Computed values

PdSi [P4/nmm] by r²SCAN => CIE 1976 lightness 74, a* 2, CIELAB yellow-blue coordinate b* -9, C*_ab 9
Sr-Ni-Pt-In compound Sr2NiPtIn4 [Amm2] by r²SCAN => C44 29.3 GPa, C55 27.2 GPa, C66 52.9 GPa
Pu-Pt-In compound Pu2Pt2In [P4/mbm] by r²SCAN => K_0 100 GPa
platinum scandium tantalum oxide (PtScTaO6) [P4_2nm] by r²SCAN => mean Bader basin volume V_Bader of Pt 12.5 Å³, mean Bader basin volume V_Bader of Sc 8.4 Å³, mean Bader basin volume V_Bader of Ta 9.1 Å³, mean Bader basin volume V_Bader of O 12.4 Å³
gadolinium zirconium oxide (Gd4Zr3O12) [P1] by HSE06 => computed E_g^dir 5.87 eV
BaHo4Si5O17 [P21/m] by r²SCAN => mean net atomic charge of Ba from Bader analysis 1.67 e, mean net atomic charge of Ho from Bader analysis 2.27 e, mean net atomic charge of Si from Bader analysis 3.32 e, mean net atomic charge of O from Bader analysis -1.61 e
magnesium gold aluminum germanide (MgAuAl4Ge2) [R-3m] by r²SCAN => K_0 78 GPa
C10H4F2 [P2_1/c] by r2SCAN+rVV10 => electron mass 28° off the [101] direction 1.1 m_e, electron effective mass at 36° from the a axis 3.3 m_e, electron mass parallel to the b-axis 3.7 m_e
BiSiTe3 [P-31m] by r2SCAN+rVV10 => C11 61.8 GPa, C12 21.1 GPa, C13 10.8 GPa, C33 25.2 GPa, C44 8.6 GPa, C15 5.1 GPa
Zr-Rh-Ir compound Zr2Rh5Ir [Pbam] by r²SCAN => mean net atomic charge of Zr from Bader analysis 1.77 e, mean net atomic charge of Rh from Bader analysis -0.54 e, mean net atomic charge of Ir from Bader analysis -0.82 e
yttrium nickel antimonide (Y3Ni3Sb4) [I-43d] by HSE06 => bandgap calculated with spin–orbit coupling (SOC) 0.00 eV
Mg7Pd [R-3m] by r²SCAN => density of states at the Fermi level 0.29 per eV per atom